Simulation summary

- pair of neutral I and Au atoms in vacuum, lowest state found, referenced to the free atoms: scalar-relativistic ωB97M-V (remark: not checked against measurements) interaction energy ΔE_int at 0.9 Å 551.5 eV, interaction energy ΔE_int at 1 Å 349.3 eV, interaction energy ΔE_int at 1.1 Å 221.6 eV, interaction energy ΔE_int at 1.2 Å 141.0 eV, interaction energy ΔE_int at 1.3 Å 89.98 eV, interaction energy ΔE_int at 1.4 Å 57.39 eV
- pair of neutral Al and La atoms in vacuum, lowest state found, referenced to the free atoms: scalar-relativistic Hartree-Fock (remark: not checked against measurements) interaction energy ΔE_int at 0.6 Å 791.1 eV, interaction energy ΔE_int at 0.7 Å 479.2 eV, interaction energy ΔE_int at 0.8 Å 301.3 eV, interaction energy ΔE_int at 0.9 Å 200.7 eV, interaction energy ΔE_int at 1 Å 140.5 eV, interaction energy ΔE_int at 1.1 Å 101.0 eV
- an isolated pair of neutral Al and Sb atoms, lowest electronic state found, relative to the separate atoms: scalar-relativistic MP2 (remark: not checked against measurements; the basis may hold a barely bound electron too tightly) interaction energy ΔE_int at 0.4 Å 2353.0 eV
- an isolated pair of neutral K and Re atoms, lowest electronic state found, relative to the separate atoms: scalar-relativistic MP2 (remark: not checked against measurements; lacks spin-orbit coupling, which matters here) interaction energy ΔE_int at 1 Å 141.3 eV, interaction energy ΔE_int at 1.1 Å 90.37 eV, interaction energy ΔE_int at 1.2 Å 59.16 eV, interaction energy ΔE_int at 1.3 Å 39.36 eV, interaction energy ΔE_int at 1.4 Å 26.35 eV, interaction energy ΔE_int at 1.5 Å 17.56 eV
- an isolated pair of neutral Xe and Os atoms, lowest electronic state found, relative to the separate atoms: scalar-relativistic MP2 (remark: not checked against measurements; lacks spin-orbit coupling, which matters here) interaction energy ΔE_int at 1.2 Å 141.8 eV, interaction energy ΔE_int at 1.3 Å 93.23 eV, interaction energy ΔE_int at 1.4 Å 61.07 eV, interaction energy ΔE_int at 1.5 Å 40.18 eV, interaction energy ΔE_int at 1.6 Å 26.53 eV, interaction energy ΔE_int at 1.8 Å 11.48 eV
- pair of neutral Mg and Cr atoms in vacuum, lowest state found, referenced to the free atoms: scalar-relativistic ωB97M-V (remark: not checked against measurements) interaction energy ΔE_int at 1.6 Å 6.971 eV, interaction energy ΔE_int at 1.8 Å 3.571 eV, interaction energy ΔE_int at 2 Å 1.686 eV, interaction energy ΔE_int at 2.2 Å 0.651 eV, interaction energy ΔE_int at 2.4 Å 0.119 eV, interaction energy ΔE_int at 2.6 Å -0.123 eV
- pair of neutral H and Ga atoms in vacuum, lowest state found, referenced to the free atoms: scalar-relativistic PBE0 (remark: not checked against measurements) interaction energy ΔE_int at 0.05 Å 6095.1 eV, interaction energy ΔE_int at 0.07 Å 3831.1 eV, interaction energy ΔE_int at 0.1 Å 2254.2 eV, interaction energy ΔE_int at 0.125 Å 1580.8 eV, interaction energy ΔE_int at 0.15 Å 1160.0 eV, interaction energy ΔE_int at 0.2 Å 672.7 eV
- pair of neutral Fe and Re atoms in vacuum, lowest state found, referenced to the free atoms: scalar-relativistic PBE0 (remark: not checked against measurements; lacks spin-orbit coupling, which matters here) interaction energy ΔE_int at 1 Å 128.9 eV, interaction energy ΔE_int at 1.1 Å 75.12 eV, interaction energy ΔE_int at 1.2 Å 43.12 eV, interaction energy ΔE_int at 1.3 Å 24.23 eV, interaction energy ΔE_int at 1.4 Å 13.32 eV, interaction energy ΔE_int at 1.5 Å 7.182 eV
- pair of neutral Zr and Mo atoms in vacuum, lowest state found, referenced to the free atoms: scalar-relativistic CCSD(T) (remark: not checked against measurements) interaction energy ΔE_int at 1.1 Å 111.2 eV, interaction energy ΔE_int at 1.2 Å 66.46 eV, interaction energy ΔE_int at 1.3 Å 38.72 eV, interaction energy ΔE_int at 1.4 Å 21.38 eV, interaction energy ΔE_int at 1.5 Å 10.65 eV, interaction energy ΔE_int at 1.6 Å 4.220 eV
- pair of neutral N and As atoms in vacuum, lowest state found, referenced to the free atoms: scalar-relativistic Hartree-Fock (remark: not checked against measurements) interaction energy ΔE_int at 0.125 Å 10923.9 eV, interaction energy ΔE_int at 0.15 Å 7861.2 eV, interaction energy ΔE_int at 0.2 Å 4480.6 eV, interaction energy ΔE_int at 0.25 Å 2836.6 eV, interaction energy ΔE_int at 0.3 Å 1936.4 eV, interaction energy ΔE_int at 0.35 Å 1330.7 eV
- an isolated pair of neutral He and Ne atoms, lowest electronic state found, relative to the separate atoms: scalar-relativistic PBE0 (remark: the same calculation in r2SCAN missed its lab check on noble gases' repulsion below 80 eV) interaction energy ΔE_int at 0.05 Å 4238.1 eV, interaction energy ΔE_int at 0.07 Å 2733.0 eV, interaction energy ΔE_int at 0.1 Å 1661.3 eV, interaction energy ΔE_int at 0.125 Å 1185.4 eV, interaction energy ΔE_int at 0.15 Å 880.1 eV, interaction energy ΔE_int at 0.2 Å 521.1 eV
- an isolated pair of neutral Al and Ru atoms, lowest electronic state found, relative to the separate atoms: scalar-relativistic Hartree-Fock (remark: not checked against measurements) interaction energy ΔE_int at 0.5 Å 1097.2 eV, interaction energy ΔE_int at 0.6 Å 622.8 eV, interaction energy ΔE_int at 0.7 Å 380.4 eV, interaction energy ΔE_int at 0.8 Å 241.4 eV, interaction energy ΔE_int at 0.9 Å 155.0 eV, interaction energy ΔE_int at 1 Å 99.14 eV
- an isolated pair of neutral Ti atoms, lowest electronic state found, relative to the separate atoms: scalar-relativistic Hartree-Fock (remark: not checked against measurements) interaction energy ΔE_int at 0.5 Å 948.2 eV, interaction energy ΔE_int at 0.6 Å 544.8 eV, interaction energy ΔE_int at 0.7 Å 300.6 eV, interaction energy ΔE_int at 0.8 Å 177.3 eV, interaction energy ΔE_int at 0.9 Å 114.0 eV, interaction energy ΔE_int at 1 Å 72.68 eV
- pair of neutral Co and Pt atoms in vacuum, lowest state found, referenced to the free atoms: scalar-relativistic PBE0 (remark: not checked against measurements; lacks spin-orbit coupling, which matters here) interaction energy ΔE_int at 1 Å 147.8 eV, interaction energy ΔE_int at 1.1 Å 90.05 eV, interaction energy ΔE_int at 1.2 Å 55.04 eV, interaction energy ΔE_int at 1.3 Å 33.32 eV, interaction energy ΔE_int at 1.4 Å 19.76 eV, interaction energy ΔE_int at 1.5 Å 11.21 eV
- pair of neutral Sc and Sn atoms in vacuum, lowest state found, referenced to the free atoms: scalar-relativistic PBE0 (remark: not checked against measurements) interaction energy ΔE_int at 0.6 Å 1026.8 eV, interaction energy ΔE_int at 0.7 Å 595.4 eV, interaction energy ΔE_int at 0.8 Å 366.5 eV, interaction energy ΔE_int at 0.9 Å 237.3 eV, interaction energy ΔE_int at 1 Å 159.0 eV, interaction energy ΔE_int at 1.1 Å 108.3 eV
- pair of neutral Mn and Bi atoms in vacuum, lowest state found, referenced to the free atoms: scalar-relativistic LDA (remark: not checked against measurements) interaction energy ΔE_int at 0.35 Å 7490.3 eV, interaction energy ΔE_int at 0.4 Å 5119.3 eV, interaction energy ΔE_int at 0.45 Å 3625.5 eV, interaction energy ΔE_int at 0.5 Å 2631.1 eV, interaction energy ΔE_int at 0.6 Å 1424.7 eV, interaction energy ΔE_int at 0.7 Å 803.3 eV
- an isolated pair of neutral Sr and In atoms, lowest electronic state found, relative to the separate atoms: scalar-relativistic r²SCAN (remark: not checked against measurements) interaction energy ΔE_int at 0.3 Å 10982.3 eV, interaction energy ΔE_int at 0.35 Å 7518.6 eV, interaction energy ΔE_int at 0.4 Å 5258.1 eV, interaction energy ΔE_int at 0.45 Å 3714.3 eV, interaction energy ΔE_int at 0.5 Å 2711.3 eV, interaction energy ΔE_int at 0.6 Å 1559.2 eV
- pair of neutral Ne and Ni atoms in vacuum, lowest state found, referenced to the free atoms: scalar-relativistic LDA (remark: not checked against measurements) interaction energy ΔE_int at 0.45 Å 741.0 eV, interaction energy ΔE_int at 0.5 Å 532.3 eV, interaction energy ΔE_int at 0.6 Å 294.0 eV, interaction energy ΔE_int at 0.7 Å 174.0 eV, interaction energy ΔE_int at 0.8 Å 106.4 eV, interaction energy ΔE_int at 0.9 Å 64.51 eV
- pair of neutral Mg and Se atoms in vacuum, lowest state found, referenced to the free atoms: scalar-relativistic PBE0 (remark: not checked against measurements) interaction energy ΔE_int at 1.8 Å 0.578 eV, interaction energy ΔE_int at 2 Å -1.308 eV, interaction energy ΔE_int at 2.2 Å -1.856 eV
- pair of neutral F and Xe atoms in vacuum, lowest state found, referenced to the free atoms: scalar-relativistic CCSD(T) (remark: not checked against measurements) interaction energy ΔE_int at 1.1 Å 48.77 eV, interaction energy ΔE_int at 1.2 Å 29.65 eV, interaction energy ΔE_int at 1.3 Å 18.10 eV, interaction energy ΔE_int at 1.4 Å 11.08 eV, interaction energy ΔE_int at 1.5 Å 6.760 eV, interaction energy ΔE_int at 1.6 Å 4.056 eV
- Kr–Kr pair (neutral atoms, isolated), lowest state found, referenced to the free atoms: scalar-relativistic ωB97M-V (remark: the same calculation in r2SCAN missed its lab check on noble gases' repulsion below 80 eV) interaction energy ΔE_int at 3.5 Å 0.021 eV, interaction energy ΔE_int at 3.75 Å -0.006 eV
- pair of neutral Ar and Mn atoms in vacuum, lowest state found, referenced to the free atoms: scalar-relativistic CCSD(T) (remark: not checked against measurements) interaction energy ΔE_int at 0.6 Å 523.3 eV, interaction energy ΔE_int at 0.7 Å 300.9 eV, interaction energy ΔE_int at 0.8 Å 175.7 eV, interaction energy ΔE_int at 0.9 Å 110.5 eV, interaction energy ΔE_int at 1 Å 74.74 eV, interaction energy ΔE_int at 1.1 Å 50.40 eV
- an isolated pair of neutral Ar and Pt atoms, lowest electronic state found, relative to the separate atoms: scalar-relativistic CCSD(T) (remark: not checked against measurements; lacks spin-orbit coupling, which matters here) interaction energy ΔE_int at 2.8 Å 0.045 eV
- pair of neutral Cr and Lu atoms in vacuum, lowest state found, referenced to the free atoms: scalar-relativistic CCSD(T) (remark: not checked against measurements; less sure, as one determinant describes the pair poorly) interaction energy ΔE_int at 1.4 Å 17.01 eV, interaction energy ΔE_int at 1.6 Å 6.162 eV, interaction energy ΔE_int at 2 Å 0.725 eV
- pair of neutral P and Te atoms in vacuum, lowest state found, referenced to the free atoms: scalar-relativistic Hartree-Fock (remark: not checked against measurements) interaction energy ΔE_int at 1.2 Å 64.91 eV, interaction energy ΔE_int at 1.3 Å 44.33 eV, interaction energy ΔE_int at 1.4 Å 29.57 eV, interaction energy ΔE_int at 1.5 Å 19.07 eV, interaction energy ΔE_int at 1.6 Å 11.76 eV, interaction energy ΔE_int at 1.8 Å 3.544 eV
- pair of neutral Zr and Te atoms in vacuum, lowest state found, referenced to the free atoms: scalar-relativistic CCSD(T) (remark: not checked against measurements) interaction energy ΔE_int at 1.6 Å 24.52 eV, interaction energy ΔE_int at 1.8 Å 8.527 eV, interaction energy ΔE_int at 2 Å 0.752 eV, interaction energy ΔE_int at 2.2 Å -2.697 eV, interaction energy ΔE_int at 2.4 Å -3.838 eV
- pair of neutral Cl and Hg atoms in vacuum, lowest state found, referenced to the free atoms: scalar-relativistic r²SCAN (remark: not checked against measurements) interaction energy ΔE_int at 0.3 Å 7933.1 eV, interaction energy ΔE_int at 0.35 Å 5347.0 eV, interaction energy ΔE_int at 0.4 Å 3715.3 eV, interaction energy ΔE_int at 0.45 Å 2637.6 eV, interaction energy ΔE_int at 0.5 Å 1917.0 eV, interaction energy ΔE_int at 0.6 Å 1082.3 eV
- pair of neutral Tc and Hf atoms in vacuum, lowest state found, referenced to the free atoms: scalar-relativistic LDA (remark: not checked against measurements) interaction energy ΔE_int at 0.8 Å 593.0 eV, interaction energy ΔE_int at 0.9 Å 345.7 eV, interaction energy ΔE_int at 1 Å 202.5 eV
- pair of neutral Xe and Ta atoms in vacuum, lowest state found, referenced to the free atoms: scalar-relativistic PBE0 (remark: not checked against measurements; lacks spin-orbit coupling, which matters here) interaction energy ΔE_int at 3.25 Å 0.076 eV, interaction energy ΔE_int at 3.5 Å 0.028 eV
- pair of neutral Rh and Ir atoms in vacuum, lowest state found, referenced to the free atoms: scalar-relativistic ωB97M-V (remark: not checked against measurements) interaction energy ΔE_int at 0.4 Å 7804.7 eV, interaction energy ΔE_int at 0.45 Å 5405.9 eV, interaction energy ΔE_int at 0.5 Å 3835.1 eV, interaction energy ΔE_int at 0.6 Å 2082.0 eV, interaction energy ΔE_int at 0.7 Å 1194.3 eV, interaction energy ΔE_int at 0.8 Å 694.1 eV
- pair of neutral Cd and Re atoms in vacuum, lowest state found, referenced to the free atoms: scalar-relativistic LDA (remark: not checked against measurements) interaction energy ΔE_int at 0.4 Å 7994.8 eV, interaction energy ΔE_int at 0.45 Å 5519.8 eV, interaction energy ΔE_int at 0.5 Å 3918.0 eV, interaction energy ΔE_int at 0.6 Å 2128.7 eV, interaction energy ΔE_int at 0.7 Å 1217.9 eV, interaction energy ΔE_int at 0.8 Å 711.3 eV
- pair of neutral He and Re atoms in vacuum, lowest state found, referenced to the free atoms: scalar-relativistic CCSD(T) (remark: not checked against measurements; lacks spin-orbit coupling, which matters here) interaction energy ΔE_int at 3.25 Å 0.034 eV